According to harmonic transition-state theory on r²SCAN+rVV10//rev-vdW-DF2, CoH_ads → Co_ads + H_ads on CoSi2(111), Si-terminated (remark: the same calculation in rev-vdW-DF2 missed its lab check on barriers) has a log10 of the rate constant of the forward reaction in s⁻¹ at 200 °C of 13.0, a log10 of the rate constant of the forward reaction in s⁻¹ at 300 °C of 13.1, a log10 of the rate constant of the forward reaction in s⁻¹ at 400 °C of 13.1 and a base-10 logarithm of the per-site reverse rate constant in s⁻¹ at 300 °C and unit coverages of 10.1.
According to optB88-vdW//r²SCAN+rVV10, the reaction Ru(dmbd)(CO)3 → C9H9O3Ru* + H* (by C-H scission, on the surface's metal atoms; Ru(dmbd)(CO)3 = tricarbonyl(2,3-dimethylbutadiene)ruthenium) on Ru(0001)-(2×2)-O (0.25 ML, hcp sites) (slab cell with a surface area of 1.01 nm²) (remark: not checked against measurements) has a reaction energy from the separated reactants to the adsorbed products of -1.57 eV.
According to HSE06+rVV10 on r²SCAN+rVV10 geometries, Au adatom on a free-standing 1T-SnS2 monolayer with a nearest-neighbour S divacancy across the layer, one vacancy in the top and one in the bottom face (relaxed adsorbed position, 46 atoms per periodic cell of the sheet) has an ε_HOMO relative to E_vac on the atom's side of -5.69 eV and a lowest unoccupied level relative to vacuum on the atom side of -5.12 eV.
According to optB88-vdW//r²SCAN+rVV10, the reaction O-H* + HfCp2Me2 → O-Hf(C5H5)Me2* + CpH (HfCp2Me2 = bis(cyclopentadienyl)dimethylhafnium) on methylated amorphous SiO2 (a model of SiOCH), with 2.8 Si-CH3 and 1.4 OH per nm² (1.45 nm² cell) (remark: not checked against measurements; one patch of a glass that a learned potential made; the slab may have a lower form) has a reaction energy from the separated reactants to the adsorbed products of -1.22 eV, a ΔE_rxn (separated reactants → separated products) of -0.62 eV and a gaseous product desorption energy of 0.60 eV.